DFT results

We ran DFT (r2SCAN) on aluminum substituting for cobalt in Co2 Si2 Zr1 (space group I4/mmm) (1 in 10) and found that its a-axis lattice constant is 3.727 Å, its c is 9.726 Å, its average distance from the dopant site to its 4 nearest neighbors is 2.377 Å and its atomic volume change ΔΩ/Ω0 is 1.715 %.